CsTl6Bi2 [P4/mmm] was studied in r2SCAN+rVV10, where its Drude plasma energy ħΩ_p equals 3.85 eV, its rms band velocity at the Fermi level equals 5.97 ×10⁵ m/s and its ρλ equals 22.0 ×10⁻¹⁶ Ω m².
LiCuPu2O8 [Cmmm] was studied in r2SCAN+U, where its Drude plasma energy ħΩ_p equals 0.98 eV, its rms band velocity at the Fermi level equals 3.50 ×10⁵ m/s, its ρλ equals 197 ×10⁻¹⁶ Ω m², its minimum plasma energy ħω_p equals 0.03 eV, its Drude plasma energy (maximum over directions) equals 1.68 eV and its ρ_0λ along the best axis equals 67.0 ×10⁻¹⁶ Ω m².